Crystal; Case; Functional; Remark; In 3d binding energy relative to the average for indium in the defect-free film [eV]
a-InGaO (In:Ga = 2:1); "In atom (with a share of the trapped electrons; neighbours O at 2.05, 2.13, 2.14 and 2.35 Å; nearest metal Ga at 3.27 Å; 1.92 Å from the defect) at an O vacancy (charge 0; the missing O was bonded to 2 In and 1 Ga; nearest metals In at 1.9 Å, In at 2.1 Å, Ga at 2.2 Å, In at 3.6 Å and In at 3.6 Å)"; LAK ΔSCF on r2SCAN geometries; "not checked against measurements; a learned potential made the glass; it may ionize in a larger cell"; -0.88
amorphous In-Ga oxide (In:Ga = 3:1); "In atom (with a share of the trapped electrons; neighbours O at 2.04, 2.23, 2.25, 2.37 and 2.39 Å; nearest metal In at 2.87 Å; 1.96 Å from the defect) at an O vacancy (charge 0; the missing O was bonded to 3 In and 1 Ga; nearest metals In at 1.8 Å, In at 2.0 Å, Ga at 2.1 Å, In at 2.7 Å and Ga at 3.7 Å)"; r2SCAN ΔSCF; "not checked against measurements; a learned potential made the glass; it may ionize in a larger cell"; -0.65
amorphous indium gallium zinc oxide with an atomic ratio of In:Ga:Zn = 2:3:1; "In atom (neighbours O at 2.01, 2.07, 2.07, 2.24 and 2.44 Å; nearest metal Ga at 3.05 Å; 2.74 Å from the defect) at interstitial H (charge +1; as a hydroxyl; nearest metals Zn at 2.5 Å, Ga at 2.6 Å, In at 2.6 Å, In at 2.7 Å and In at 2.7 Å)"; r2SCAN ΔSCF; "not checked against measurements; a learned potential made the glass; without the cell's charged background, about 0.2 eV higher per unit of positive charge"; 0.19
amorphous In2O3; "In atom (neighbours O at 2.14, 2.15, 2.16, 2.18 and 2.34 Å; H at 1.96 Å; nearest metal In at 3.25 Å; 1.96 Å from the defect) at an O vacancy holding two H (charge +2; as one H on metal and a hydroxyl; the missing O was bonded to 4 In; nearest metals In at 2.1 Å, In at 2.1 Å, In at 2.4 Å, In at 2.6 Å and In at 3.5 Å)"; HSE06 ΔSCF on r2SCAN geometries; "not checked against measurements; a learned potential made the glass; without the cell's charged background, about 0.2 eV higher per unit of positive charge"; 0.27
a-InZnO (In:Zn = 2:1); "In atom (with a share of the trapped electrons; neighbours O at 2.07, 2.14 and 2.22 Å; nearest metal Zn at 2.58 Å; 1.84 Å from the defect) at an O vacancy (charge 0; the missing O was bonded to 3 In and 1 Zn; nearest metals Zn at 1.8 Å, In at 1.8 Å, In at 2.5 Å, In at 2.7 Å and Zn at 3.8 Å)"; HSE06 ΔSCF on r2SCAN geometries; "not checked against measurements; a learned potential made the glass"; -0.58
amorphous indium gallium zinc oxide with an atomic ratio of In:Ga:Zn = 5:1:6; "In atom (with a share of the trapped electrons; neighbours O at 2.13, 2.13 and 2.22 Å; nearest metal Ga at 2.95 Å; 1.57 Å from the defect) at an O vacancy (charge 0; the missing O was bonded to 2 In and 1 Ga; nearest metals In at 1.6 Å, Ga at 1.7 Å, In at 2.4 Å, Zn at 3.3 Å and In at 3.6 Å)"; HSE06 ΔSCF on r2SCAN geometries; "not checked against measurements; a learned potential made the glass; it may ionize in a larger cell"; -0.59